Simulation summary

rMS-RPBEl run on Co₂NiTi (P4/mmm, tetragonal), pressurized to 5 GPa finished: average volume per atom = 11.3 Å³ per atom
HLE16 run on C9H5N (P-1), -0.75% biaxial strain in the (001) plane finished: calculated energy gap = 3.10 eV